Computed values

r²SCAN+U run on Na3MnGaO3F2 (#156) finished: V/N = 11.3 Å3/atom
r²SCAN run on Ca2C3 (#58) finished: calculated energy gap = 1.80 eV
r²SCAN run on Co2ClF5 (#5) finished: V/N = 13.6 Å3/atom
r²SCAN run on V3Fe4Cu (#65) finished: volumetric mass density = 7.58 g/cm³, energy relative to competing phases = 115 meV atom⁻¹, cohesive energy = 4.56 eV per atom, total density of states (TDOS) at EF = 0.72 per eV per atom
r²SCAN run on thallium vanadium sulfide (#217) finished: heat of formation = -0.74 eV per atom
r²SCAN run on Rb2VOF4 (#99) (remark: the magnetic order is undecided) finished: magnetic moment per atom = 0.12 μB per atom
HSE run on Cs2PtH6 (#225) finished: calculated direct gap Eg^dir = 4.89 eV
PBE+U run on FeAuF4 (#12) finished: heat of formation = -1.98 eV per atom